CaZrFe4Si4 (P4/mmm), Zn substituting for Si (5-fold site), 1 in 16 by PBEsol -> lattice constant a 3.818 Å, unit cell dimension c 9.714 Å, ⟨d⟩ from the doped site to its 5 NNs 2.336 Å, relative change in volume per atom 0.434 %
rhombohedral B2CLa (R-3m) by PBEsol -> DOS near EF (about ±0.4 eV) 0.305 states/eV per atom
TiNbWAl (P4mm) by PET-OMat-S (machine-learned potential) -> G_VRH 75.13 GPa, Young's modulus (Voigt–Reuss–Hill average) 194.5 GPa, single-crystal elastic constant C11 259.1 GPa, single-crystal elastic constant C12 123.1 GPa, single-crystal elastic constant C13 112.5 GPa, single-crystal elastic constant C33 214.1 GPa
orthorhombic As3Ga2In3Sb2 (Imm2) by PBEsol (remark: without LO-TO splitting) -> highest Γ-point phonon frequency 231 cm-1